First-principles data

According to r2SCAN, Ti7MoN8 (R-3m) has a computed bandgap of 0.00 eV.
According to r2SCAN+rVV10, PbBi25MnThSe18S3 (P1) has a computed bandgap of 0.00 eV.
At the r2SCAN level, the (130) surface of SrPt3O6 (Immm) (remark: perhaps lowered by a distortion) shows a surface energy per unit area of 0.97 J m-2.
At the r2SCAN+rVV10 level, CsNO3 (R3m) shows a calculated density of 3.63 g/cm3, a formation energy ΔE_cp relative to the most competing phases of 23 meV per atom and an atomisation energy per atom of 3.94 eV/atom. When CsNO3 (P31) is measured, the density is 3685 kg/m³ (298 K).